First-principles data

Zr₃TiNb₂Ge₄ (space group Amm2, No. 38), +4.5% [001]/[010] shear strain
functional: HSE06 hybrid DFT
mean density of states in a window of roughly ±0.2 eV centred on EF: 0.361 states/eV per atom
E_strained − E_unstrained: 11.36 meV per atom
shear stress τ: 4.534 GPa